Simulation summary

We ran PBEsol on a neutral vacant Li site (Va$_\text{Li}$) (site 1 of 2) in TaLi$_2$SbO$_6$ (R3, No. 146) (40-atom cell, from the pure elements) and found that its energy of formation is 5.22 eV.

When neutral H at an interstitial site (H$_\text{i}$) in magnesium oxide (32-atom cell, Mg-rich) is calculated with revPBE+D3(BJ) (remark: doubtful: it includes the strain energy of another functional's geometry), the energy of formation is 3.71 eV.